We ran HSE06 hybrid DFT on In2FeMn (space group P4/mmm) (remark: doubtful: it relaxed to a cell whose proportions differ from the given one's by over 8%) and found that its net magnetization is 1.7 μ_B/atom.